CoBe4Al (space group F-43m) by DFT-r2SCAN => shear modulus of elasticity 176 GPa, Young's modulus (Y) 386 GPa
Zn3Fe2In4Te12 (space group I-42m) by r2SCAN+rVV10 => mean atomic volume 31.9 Å³ per atom
Sr2Fe3O6Te (space group I4/mmm) by DFT-r2SCAN => mean atomic volume 19.7 Å³ per atom
(2-10)-oriented Ca2TiReO6 surface (space group P-1) by DFT-r2SCAN => surface energy per unit area 1.04 J m-2